First-principles data

- LT-TiPtGe, (110) slab, 10.5 Å slab: PW91 EA 4.19 eV
- Ge2 S5 Sb2 (P-3m1, no. 164), ultrathin sheet, 1 ML: r²SCAN+rVV10 EA 4.78 eV